| Compound | Space group | Functional | Remark | Highest zone-center phonon [cm⁻¹] |
|---|---|---|---|---|
| LaAgPb2 | #129 | PBEsol | without LO-TO splitting | 133 |